DFT results

## MgZnO2 in I-42d
PET-OMat-S (machine-learned potential) results
κ_l,avg (300 K): 28.21 W/m-K
phonon thermal conductivity perpendicular to the c-axis at room temperature: 27.62 W/m-K
κ_ph ∥ c at room temperature: 29.38 W/m-K
average κ_L at room temperature (isotopically pure): 29.76 W/m-K

## D022 titanium trialuminide
HSE12s results
calculated E_g: 0.00 eV
experimental value: TiAl3 (phase not stated): band gap = 0 eV (metallic, no gap)

## Al2Te2BrI in Cm
optPBE-vdW results
frequency of the lowest Γ-point optical mode (negative values denote imaginary frequencies): 33.02 cm-1

## HfTiAl2 in P4/mmm
r2SCAN+SOC results
formation energy from the elements: -0.42 eV atom⁻¹

## VMoGe4 in Cmmm
PBEsol results
bulk modulus: 164 GPa

## InVSe2 in P-6m2, +2.25% shear strain between [0001] and [1-100]
PBEsol results
density of states within about 0.2 eV of the Fermi energy: 0.510 states/eV per atom
average v_F: 3.568 10⁵ m/s
ΔE vs. the undeformed cell: 0.398 meV/atom
shear stress: 0.264 GPa

## Cd3Mg2SeTe4 in I-4m2
r2SCAN results
unit cell dimension a: 4.562 Å
c: 31.72 Å
crystal density: 4.906 g/cm^3
mean nearest-neighbor separation: 2.761 Å
distance from selenium to the closest atom in its first coordination shell: 2.631 Å
longest Se bond length in the first coordination shell: 2.631 Å

## VInF3 in Pm-3m
rMS-RPBEl results
max. atomic spin moment m_s: 2.684 μ_B

## PbSn5Te6 in C2/m
r2SCAN results
frequency of the lowest Γ-point optical mode (negative values denote imaginary frequencies): -44.69 cm-1

## AlTlBi2 in I-42d
PBEsol results
C33: 49.09 GPa
C44: 19.23 GPa
Poisson's ratio (Voigt–Reuss–Hill average): 0.326
polycrystalline longitudinal sound velocity: 2.711 km s⁻¹
S-wave velocity of the polycrystalline material: 1.378 km s⁻¹
Debye temperature from elastic constants: 139.4 K

## Bi3SbS4Br4 in P1
HSE06+D3(BJ) results
calculated E_g: 2.04 eV

## MgHgZn2Se4 in P-4m2, -4.5% (001) biaxial strain, out-of-plane dimension fixed
PBEsol results
ΔE vs. the undeformed cell: 41.90 meV/atom
direction-averaged in-plane stress σ_ip (positive for tension): -6.633 GPa